Calculated properties

GeF4 in I4/mmm (at 2 GPa) was studied in PBE+D3(BJ), where its directionally averaged hole effective mass (harmonic mean) equals 2.648 m_e.
Within rSCAN, HfSi₂O₆ in C222, #21 (remark: doubtful) is found to have a directionally averaged hole effective mass (harmonic mean) of 1.966 m_e.
Within PBEsol, InGaScAlO6 in R3 (-0.5% uniaxial strain along [0001]) (remark: doubtful) is found to have a directionally averaged hole effective mass (harmonic mean) of 1.981 m_e.
Within SCAN, InGaAl₂Se₆ in R3, #146 is found to have a directionally averaged hole effective mass (harmonic mean) of 0.504 m_e.
Within PBE, a nanosheet of GaS (remark: doubtful) is found to have a directionally averaged hole effective mass (harmonic mean) of 3.500 m_e.
Ga₂B₃N₃P₂ in Cm, #8 (at 15 gigapascals) was studied in PBE, where its directionally averaged hole effective mass (harmonic mean) equals 0.377 m_e.
Ga5Al3S8 in P3m1 was studied in PBE+D3(BJ), where its directionally averaged hole effective mass (harmonic mean) equals 0.549 m_e.
Within PBE, LaLuAl₂O₆ in I-42m, #121 ([001] axis strained by +3.6%, remaining dimensions unchanged) is found to have a directionally averaged hole effective mass (harmonic mean) of 0.943 m_e and a uniaxial normal stress (compression negative) of 11.58 GPa.
SnPN₃ in Amm2, #38 was studied in LDA, where its directionally averaged hole effective mass (harmonic mean) equals 0.945 m_e.
Within PBE, Na2TaNbO6 in P4/mmm (-3% biaxial strain in the (001) plane) (remark: doubtful) is found to have a directionally averaged hole effective mass (harmonic mean) of 1.624 m_e.
Within r2SCAN, SrCaZr2O6 in Cmmm is found to have a directionally averaged hole effective mass (harmonic mean) of 1.281 m_e.
K₅NaSe₃ in P-62m, #189 (in the unit cell of K₅AgSe₃) was studied in PBE+D3, where its directionally averaged hole effective mass (harmonic mean) equals 1.294 m_e.
Within PBE, Na₃Cl₂I in P-6m2, #187 is found to have a directionally averaged hole effective mass (harmonic mean) of 0.623 m_e.
Within PBEsol, CsSrCl₃ in Cm, #8 (uniaxial strain ε = -0.75% along [100]) (remark: doubtful) is found to have a directionally averaged hole effective mass (harmonic mean) of 2.138 m_e.
Within PBEsol, ordered Zr₀.₅Ti₀.₅O₂ in P-4m2, #115 (at 5 gigapascals) (remark: doubtful) is found to have a directionally averaged hole effective mass (harmonic mean) of 1.512 m_e.
Within rSCAN, ordered Sn₀.₇₅Si₀.₂₅O₂ in Immm, #71 ((001) in-plane biaxial strain of +0.75%) is found to have a directionally averaged hole effective mass (harmonic mean) of 1.437 m_e.